Calculated properties

an O vacancy near the interface of monoclinic ZrO2(001) on amorphous SiO2 (1.5 Å into the monoclinic ZrO2 from interface 1, at a site bonded to 3 Zr) was studied in HSE06 hybrid DFT (remark: one site in one model; this method missed its lab check), where its vertical +1→0 transition level above the VBM of monoclinic ZrO$_2$ equals 4.94 eV, its E$_{relax}$ after vertical transition (+1 → 0) equals 0.93 eV, its vertical 0→+1 transition level above the VBM of monoclinic ZrO$_2$ equals 3.03 eV, its E$_{relax}$ after vertical transition (0 → +1) equals 0.98 eV and its total mass-weighted displacement, +1/0 equals 2.6 amu^½ Å.